{"compound": "HgPb2ZnTe4", "space_group": "C2/m", "system": "on the lattice of HgSn2ZnTe4", "method": "HSE06", "density of states within about 0.2 eV of the Fermi energy [states/eV per atom]": 0.166}
{"compound": "Cu5Ge", "space_group": "R32", "method": "AM05", "density of states within about 0.2 eV of the Fermi energy [states/eV per atom]": 0.281}
{"compound": "LaCoZn", "space_group": "P-6m2", "system": "on the lattice of LaIrZn", "method": "PBEsol", "density of states within about 0.2 eV of the Fermi energy [states/eV per atom]": 0.891, "avg. Fermi velocity vF [10⁵ m/s]": 2.750, "maximum spin magnetic moment on a single atom [Bohr magnetons]": 0.000}
{"compound": "Ti2Rh6B", "space_group": "Fm-3m", "method": "PBEsol", "density of states within about 0.2 eV of the Fermi energy [states/eV per atom]": 0.565}